An O atom (bonded to 1 In and 2 Zn; to 2 In and 2 Zn without the defect; 3.71 Å from the defect) at an O vacancy holding two H (charge +2; as one H on metal and a hydroxyl; the missing O was bonded to 2 In and 1 Zn; nearest metals In at 2.0 Å, In at 2.1 Å, Zn at 2.3 Å, In at 3.2 Å and Zn at 3.3 Å) in amorphous In-Ga-Zn-O (In:Ga:Zn = 5:1:3) was studied in r²SCAN (remark: such values missed their lab check; a learned potential made the glass), where its oxygen-17 quadrupolar coupling C_Q equals -3.56 MHz and its quadrupolar asymmetry equals 0.84.

Within r²SCAN+rVV10//rev-vdW-DF2, solid Ga(Me)3 (molecular crystal, space group C2/c, 8 formula units per primitive cell) (remark: the same calculation in rev-vdW-DF2 missed its lab check on differences between like compounds) is found to have a static sublimation energy without vibrational contributions of 61.1 kJ/mol and a sublimation enthalpy ΔH_sub at 298 K of 53.4 kJ/mol.

Cl on O's site in amorphous In-Ga-Zn oxide (In:Ga:Zn = 3:2:1) (at an O site originally bonded to Ga at 1.84 Å, In at 2.08 Å, In at 2.11 Å) was studied in HSE06 (remark: a learned potential made the glass; not checked against measurements; one site in one model), where its reaction energy for filling the oxygen vacancy with ½Cl₂ (charge state 0 → +1, Fermi level at the CBM, negative if favorable) equals -1.60 eV and its reaction energy for filling the oxygen vacancy with ½Cl₂ (charge state +2 → +1, Fermi level at the CBM, negative if favorable) equals -0.97 eV.

the gas-phase ion-pair formation e⁻ + AlMe2(NEtMe) → AlMe(NEtMe)⁺ + CH3⁻ + e⁻ was studied in ωB97M-V//ωB97X-D3(BJ) (remark: not checked against measurements), where its thermodynamic threshold (T = 0 K) equals 9.37 eV.

Within ωB97M-V/SMD//B3LYP-D4 with no outer waters, [Al(HO₂)₃(H₂O)₃] dissolved in water (octahedral, singlet, ligand bound by 3 O, protonated at O ×3; ligand, in any protonation state: peroxide) is found to have a HOMO energy level (E_HOMO) of -9.367 eV, an energy of the lowest unoccupied molecular orbital (which may be diffuse) of 0.615 eV, a gas-to-solution transfer energy (continuum solvent model) of -215.0 kJ/mol and a molecular electric dipole moment of 15.46 D.

fluorite AuAl2(110) roughened by a half-monolayer strip of its own atoms between two straight steps (steps about 12.0 Å apart, 102 Å² surface cell) was studied in LAK + Boltzmann transport (remark: the same calculation in r2SCAN missed its lab check on pure metals; the bare face reconstructs in this cell), where its non-specularity 1 − p of electron scattering (0 if specular) equals 0.479, its Δρ·d per surface, thick-film limit, averaged over current directions equals 8.52 μΩ cm nm, its Δρ∥·t per surface in the large-thickness limit (current parallel to the steps, along [11̄0]) equals 6.47 μΩ cm nm and its product of film thickness and extra resistivity from each surface of a thick film, in the [001] direction across the step edges equals 10.62 μΩ cm nm.

atomic F adsorbed on θ-TaN(0001), with a full layer of NH in the places of the next N (coverage 1.12 per nm²) was studied in r²SCAN+rVV10 (remark: not checked against measurements; an idealized termination; at best metastable, as a reacted form is lower in r2SCAN+rVV10; a bond of the surface opens), where its E_ads (negative for stable adsorption) equals -3.50 eV and its ΔE_ads relative to ½ F₂(g) equals -2.64 eV.

the gas-phase dissociation BMe2(NSi2H6) → BMe2 + NSi2H6 was studied in B2GP-PLYP-D3(BJ)//ωB97X-D3(BJ) (remark: not checked against measurements), where its energy required to break the bond at T = 0 K equals 5.77 eV.